Calculated properties

Formula; Symmetry; Theory; Result
intermetallic Na3LiBi2; P321, No. 150; DFT (r2SCAN); "density 5.00 g/cm³; cohesive energy 2.05 eV/atom; states at Fermi level 0.18 per eV per atom"
Li2Sr2MnN4; Cc; DFT (r2SCAN); "density 3.92 g/cm³; energy above competing phases 31 meV/atom; cohesive energy 4.01 eV/atom; states at Fermi level 0.32 per eV per atom"
KAuSn2Sb (potassium gold tin antimonide); I4mm, No. 107; DFT-PBE; "density 6.65 g/cm³; energy above competing phases 12 meV/atom; cohesive energy 2.87 eV/atom; states at Fermi level 0.26 per eV per atom"
Sr4FeO5 (strontium iron oxide); Pmmm, No. 47; r2SCAN+U+rVV10; "density 5.11 g/cm³; energy above competing phases 22 meV/atom"